## monoclinic Zn3CdSSe2Te (Pm)
SCAN results
remark: doubtful: it includes the strain energy of another functional's geometry
energy of mixing from Cd4SSe2Te and Zn4SSe2Te in the Amm2 structure: 20.31 meV/atom